First-principles data

- α-Al$_{2}$O$_{3}$ in R$\bar{3}$c, rhombohedral, native O interstitial next to La replacing Al: DFT (r2SCAN) binding energy of the complex (> 0 is attractive) for La$_{\mathrm{Al}}$ (q = +1) + O$_{\mathrm{i}}$ (q = +1) → (La$_{\mathrm{Al}}$-O$_{\mathrm{i}}$) (q = +2) 0.49 eV, binding energy of the complex (> 0 is attractive) for La$_{\mathrm{Al}}$ (q = 0) + O$_{\mathrm{i}}$ (q = +1) → (La$_{\mathrm{Al}}$-O$_{\mathrm{i}}$) (q = +1) 0.93 eV, binding energy of the complex (> 0 is attractive) for La$_{\mathrm{Al}}$ (q = 0) + O$_{\mathrm{i}}$ (q = 0) → (La$_{\mathrm{Al}}$-O$_{\mathrm{i}}$) (q = 0) 0.71 eV, binding energy of the complex (> 0 is attractive) for La$_{\mathrm{Al}}$ (q = 0) + O$_{\mathrm{i}}$ (q = -2) → (La$_{\mathrm{Al}}$-O$_{\mathrm{i}}$) (q = -2) 0.71 eV
- monoclinic ZrO2 in P21/c, C on O's site next to Ti on Zr's site: hybrid DFT (HSE06) (remark: the host may rearrange around C_O(+4)) binding energy of the complex (> 0 is attractive) for C$_{\mathrm{O}}$ (q = +4) + Ti$_{\mathrm{Zr}}$ (q = 0) → (C$_{\mathrm{O}}$-Ti$_{\mathrm{Zr}}$) (q = +4) 1.07 eV
- monoclinic HfO2 in P21/c, La on Hf's site next to Ta on Hf's site: hybrid DFT (HSE06) binding energy of the complex (> 0 is attractive) for Fermi energy at mid-gap 0.34 eV, binding energy of the complex (> 0 is attractive) for Fermi energy at the conduction band edge -0.05 eV, binding energy of the complex (> 0 is attractive) for neutral pair from neutral constituents 4.16 eV
- 2H-WS$_{2}$ in P6$_{3}$/mmc, hexagonal, H interstitial next to a S vacancy defect: DFT (r2SCAN) binding energy of the complex (> 0 is attractive) for Vac$_{\mathrm{S}}$ (q = 0) + H$_{\mathrm{i}}$ (q = +1) → (Vac$_{\mathrm{S}}$-H$_{\mathrm{i}}$) (q = +1) 1.37 eV, binding energy of the complex (> 0 is attractive) for Vac$_{\mathrm{S}}$ (q = 0) + H$_{\mathrm{i}}$ (q = 0) → (Vac$_{\mathrm{S}}$-H$_{\mathrm{i}}$) (q = 0) 2.06 eV, binding energy of the complex (> 0 is attractive) for Vac$_{\mathrm{S}}$ (q = -1) + H$_{\mathrm{i}}$ (q = 0) → (Vac$_{\mathrm{S}}$-H$_{\mathrm{i}}$) (q = -1) 2.22 eV
- β-Si$_{3}$N$_{4}$, O interstitial next to Ge replacing Si: PBE0 binding energy of the complex (> 0 is attractive) for Ge$_{\mathrm{Si}}$ (q = 0) + O$_{\mathrm{i}}$ (q = 0) → (Ge$_{\mathrm{Si}}$-O$_{\mathrm{i}}$) (q = 0) 0.01 eV
- 2H-WSe$_{2}$ in P6$_{3}$/mmc, hexagonal, Se vacancy defect next to Re replacing W: hybrid DFT (HSE06) (remark: the donor level of Re_W is probably too deep) binding energy of the complex (> 0 is attractive) for Fermi energy at the valence band edge 0.00 eV, binding energy of the complex (> 0 is attractive) for Fermi energy at mid-gap 0.42 eV, binding energy of the complex (> 0 is attractive) for Fermi energy at the conduction band edge 0.89 eV, binding energy of the complex (> 0 is attractive) for neutral pair from neutral constituents 0.78 eV
- HfZrO$_{4}$ in Pc, monoclinic, Y replacing Zr next to Ta replacing Hf, ordered alloy: PBE0 (remark: some electrons of Ta_Hf–Y_Zr(-4) may be the host's own; some electrons of Ta_Hf(-3) may be the host's own) binding energy of the complex (> 0 is attractive) for Ta$_{\mathrm{Hf}}$ (q = -3) + Y$_{\mathrm{Zr}}$ (q = -1) → (Ta$_{\mathrm{Hf}}$-Y$_{\mathrm{Zr}}$) (q = -4) -0.29 eV
- GaAs, S replacing As next to C replacing As: DFT (r2SCAN) binding energy of the complex (> 0 is attractive) for C$_{\mathrm{As}}$ (q = -1) + S$_{\mathrm{As}}$ (q = +1) → (C$_{\mathrm{As}}$-S$_{\mathrm{As}}$) (q = 0) 0.29 eV
- h-BN in P63/mmc, B on N's site next to N on B's site: hybrid DFT (HSE06) (remark: the host may rearrange around N_B(-1)) binding energy of the complex (> 0 is attractive) for Fermi energy at the conduction band edge 8.42 eV
- InGaZnO$_{4}$ in P2/m, monoclinic, Sn replacing In next to Sn replacing Ga, ordered alloy: DFT (r2SCAN) binding energy of the complex (> 0 is attractive) for Sn$_{\mathrm{Ga}}$ (q = +1) + Sn$_{\mathrm{In}}$ (q = +1) → (Sn$_{\mathrm{Ga}}$-Sn$_{\mathrm{In}}$) (q = +2) -0.33 eV
- InP, P vacancy defect next to S replacing P: hybrid DFT (HSE06) binding energy of the complex (> 0 is attractive) for Fermi energy at the valence band edge -0.66 eV, binding energy of the complex (> 0 is attractive) for Fermi energy at mid-gap -0.09 eV
- 4H-SiC in P6$_{3}$mc, hexagonal, Si vacancy defect next to B replacing C: DFT (r2SCAN) (remark: B_C–v_Si(0) can rearrange into a lower defect; B_C–v_Si can rearrange into a lower defect; v_Si can rearrange into a lower defect) binding energy of the complex (> 0 is attractive) for B$_{\mathrm{C}}$ (q = 0) + Vac$_{\mathrm{Si}}$ (q = 0) → (B$_{\mathrm{C}}$-Vac$_{\mathrm{Si}}$) (q = 0) 1.69 eV
- MgO, H interstitial next to B replacing Mg: PBE0 binding energy of the complex (> 0 is attractive) for B$_{\mathrm{Mg}}$ (q = +1) + H$_{\mathrm{i}}$ (q = +1) → (B$_{\mathrm{Mg}}$-H$_{\mathrm{i}}$) (q = +2) 1.16 eV, binding energy of the complex (> 0 is attractive) for B$_{\mathrm{Mg}}$ (q = +1) + H$_{\mathrm{i}}$ (q = -1) → (B$_{\mathrm{Mg}}$-H$_{\mathrm{i}}$) (q = 0) 4.22 eV
- cubic In$_{2}$O$_{3}$, Hf replacing In next to F replacing O: PBE0 binding energy of the complex (> 0 is attractive) for F$_{\mathrm{O}}$ (q = +1) + Hf$_{\mathrm{In}}$ (q = +1) → (F$_{\mathrm{O}}$-Hf$_{\mathrm{In}}$) (q = +2) -0.49 eV
- hexagonal La$_{2}$O$_{3}$ in P$\bar{3}$m1, trigonal, Y replacing La next to Ge replacing La: DFT (r2SCAN) (remark: Ge_La–Y_La(-1) has rearranged away from the named sites; the host may rearrange around Ge_La–Y_La(-1)) binding energy of the complex (> 0 is attractive) for Ge$_{\mathrm{La}}$ (q = -1) + Y$_{\mathrm{La}}$ (q = 0) → (Ge$_{\mathrm{La}}$-Y$_{\mathrm{La}}$) (q = -1) 0.07 eV
- CuAu-type InGaAs$_{2}$, Si replacing In next to Si replacing In, ordered alloy: hybrid DFT (HSE06) binding energy of the complex (> 0 is attractive) for Fermi energy at the valence band edge -0.30 eV, binding energy of the complex (> 0 is attractive) for Fermi energy at mid-gap -0.30 eV, binding energy of the complex (> 0 is attractive) for Fermi energy at the conduction band edge -0.30 eV, binding energy of the complex (> 0 is attractive) for neutral pair from neutral constituents -0.30 eV